DFT results

We ran r²SCAN shifted to the HSE06 gap on trigonal Eu3MgTa2O9 (P-3m1, no. 164) and found that its long-wavelength limit of the optical refractive index n_∞ is 2.23, its high-frequency relative permittivity is 4.99, its n(589 nm) is 2.65, its long-wavelength birefringence is 0.005, its birefringence at 589 nm is 0.080 and its energy at which direct absorption first reaches 1 per micrometre is 2.05 eV. We ran r²SCAN+rVV10 shifted to the HSE06 gap on rhombohedral NaLaSeS (R3m, no. 160) and found that its long-wavelength limit of the optical refractive index n_∞ is 2.29, its high-frequency relative permittivity is 5.24, its n(589 nm) is 2.43, its long-wavelength birefringence is 0.120, its birefringence at 589 nm is 0.147 and its constringence is 12. When Cs2SnBrCl3 (I4mm) is calculated with r²SCAN+rVV10 shifted to the HSE06 gap, the long-wavelength limit of the optical refractive index n_∞ is 1.96, the high-frequency relative permittivity is 3.85, the n(589 nm) is 2.36, the long-wavelength birefringence is 0.156, the birefringence at 589 nm is 0.638 and the energy at which direct absorption first reaches 1 per micrometre is 1.98 eV. We ran r²SCAN+rVV10 shifted to the HSE06 gap on trigonal KMgAlCl6 (P-31c, no. 163) and found that its long-wavelength limit of the optical refractive index n_∞ is 1.65, its high-frequency relative permittivity is 2.73, its n(589 nm) is 1.67, its long-wavelength birefringence is 0.009, its birefringence at 589 nm is 0.010 and its constringence is 52.